Calculations on the reaction Ru(tmm)(CO)3 → Ru(tmm)(CO)2* + CO (Ru(tmm)(CO)3 = tricarbonyl(trimethylenemethane)ruthenium) at a full inhibitor layer of butanoic acid (bound by nPrCOOH + OH* → C4H7O2* + H2O; 0.7 per nm²) on methylated amorphous SiO2 (a model of SiOCH), with 2.8 Si-CH3 and 1.4 OH per nm² (1.45 nm² cell, gas at 10 Pa) with transition-state theory on HSE06-D3(BJ)//r²SCAN+rVV10 (remark: not checked against measurements; one patch of a glass that a learned potential made; the slab may have a lower form; with estimated vibrations) yield a Arrhenius activation energy of desorption of the gaseous product (250 °C) of 0.18 eV and a log10 of the rate constant of desorption of the gaseous product in s⁻¹ (250 °C) of 12.3.
Calculations on the reaction CH3O3S* + H* → MeSO3H at a full inhibitor layer of methanesulfonic acid (bound by MeSO3H + NH2* → CH3SO3* + NH3; 3.4 per nm²) on amorphous Si3N4 with 4.3 NH2 and 4.3 NH per nm² (1.16 nm² cell) with transition-state theory on HSE06-D3(BJ)//r²SCAN+rVV10 (remark: r2SCAN+rVV10 missed its lab check on layers' densities and losses; its edge-sharing tetrahedra may be unusually reactive; one patch of a glass that a learned potential made; the slab has a lower form) yield a Arrhenius activation energy of desorption of the gaseous product (250 °C) of 1.14 eV and a log10 of the rate constant of desorption of the gaseous product in s⁻¹ (250 °C) of 6.3.
With transition-state theory on r²SCAN+rVV10, we obtain for the reaction Ru(tmm)(CO)3 → Ru(tmm)(CO)2* + CO (Ru(tmm)(CO)3 = tricarbonyl(trimethylenemethane)ruthenium) at a full inhibitor layer of (dimethylamino)trimethylsilane (bound by SiMe3(NMe2) + H* → SiC3H9* + C2H7N; 2.5 per nm²), less one molecule per cell, on amorphous HfO2 with 6.7 OH per nm² (1.19 nm² cell, gas at 10 Pa) (remark: not checked against measurements; one patch of a glass that a learned potential made; with estimated vibrations) a Arrhenius activation energy of desorption of the gaseous product (250 °C) of 0.22 eV, a log10 of the prefactor of desorption of the gaseous product in s⁻¹ (250 °C) of 13.9 and a log10 of the rate constant of desorption of the gaseous product in s⁻¹ (250 °C) of 11.7.
Calculations on the reaction C6H5S* + H* → PhSH at a full inhibitor layer of benzenethiol (bound by PhSH + OH* → C6H5S* + H2O; 2.7 per nm²) on amorphous Al2O3 film surface with an areal OH density of 7.2/nm² (in-plane cell area 1.11 nm²) with transition-state theory on HSE06-D3(BJ)//r²SCAN+rVV10 (remark: r2SCAN+rVV10 missed its lab check on layers' densities and losses; one patch of a glass that a learned potential made; other bonds change too; the reference surface relaxed to a lower form; the slab has a lower form) yield a Arrhenius activation energy of desorption of the gaseous product (250 °C) of 0.80 eV and a log10 of the rate constant of desorption of the gaseous product in s⁻¹ (250 °C) of 9.7.